Simulation summary

At the PBE level, an Al-for-Ge substitution (Al_Ge) (site 2 of 5) in Ge4Si [I-4m2] (6.25% Al substitution) shows a lattice parameter along the a axis of 4.022 Å, a length of lattice vector c of 28.62 Å, a ⟨d⟩ from the doped site to its 4 NNs of 2.472 Å and a relative change in mean atomic volume of 0.519 %.
Measurements on AgBr (Fm-3m) find a = 5.774 Å (fcc). According to PBE, B1 AgBr has a lattice parameter along the a axis of 5.839 Å.
According to PBE, MgCdSe2 [P3m1] has a lattice parameter along the a axis of 4.315 Å, a length of lattice vector c of 7.001 Å, a ρ_calc of 4.334 g/cm³, an avg. NN distance rNN of 2.620 Å and a shortest interatomic distance of 2.604 Å.
At the PBE level, a C-for-N substitution (C_N) (site 5 of 8) in Si5GeN8 [Cc] (1 in every 16 substituted) shows a lattice parameter along the a axis of 7.861 Å, a b of 13.76 Å, a length of lattice vector c of 5.754 Å, a ⟨d⟩ from the doped site to its 3 NNs of 1.839 Å and a relative change in mean atomic volume of 1.210 %.
Measurements on Re (P63/mmc) find a = 2.761, c = 4.458 Å (hcp, X-ray diffraction) and a density of 21 g/cm³ (hexagonal, 293.15 K). According to PBEsol, hcp Re has a lattice parameter along the a axis of 2.751 Å, a length of lattice vector c of 4.442 Å, a ρ_calc of 21.24 g/cm³, an avg. NN distance rNN of 2.731 Å and a shortest interatomic distance of 2.731 Å.
According to r2SCAN, Ta2AgAl5 [P4/mmm] has a lattice parameter along the a axis of 3.891 Å and a length of lattice vector c of 8.583 Å.
At the PBEsol level, Si substituting for Al (site 1 of 2) in AlBN2 [P3m1] (under -2% of biaxial strain in the (0001) plane (on the ordered crystal's own axes), 1 in 8) shows a lattice parameter along the a axis of 2.785 Å, a length of lattice vector c of 9.418 Å, a ⟨d⟩ from the doped site to its 4 NNs of 1.748 Å and a relative change in mean atomic volume of 0.085 %.
According to PBE, PdInSn [P3m1] has a lattice parameter along the a axis of 3.430 Å and a length of lattice vector c of 6.510 Å.
According to LDA, Pb4SSeTe2 [R3m] has a lattice parameter along the a axis of 4.362 Å and a length of lattice vector c of 42.66 Å.
At the PBE+D3(BJ) level, a Sb-for-Te substitution (Sb_Te) in Mo2S3Te [P3m1] (1 in every 4 substituted) shows a lattice parameter along the a axis of 3.212 Å, a length of lattice vector c of 12.49 Å, a ⟨d⟩ from the doped site to its 3 NNs of 2.794 Å and a relative change in mean atomic volume of -0.648 %.
In experiments on ZnS (P63mc), a = 3.82, c = 6.25 Å (wurtzite) and the density is 4.09 g/cm³ (wurtzite 2H, X-ray density). According to PBEsol, wurtzite ZnS [P63mc] has a lattice parameter along the a axis of 3.781 Å, a length of lattice vector c of 6.206 Å, a ρ_calc of 4.212 g/cm³, an avg. NN distance rNN of 2.318 Å and an average bond length from S to its 4 closest atoms of 2.319 Å.
According to PBEsol, ScZnAlO4 [R3m] has a lattice parameter along the a axis of 3.214 Å and a length of lattice vector c of 25.23 Å.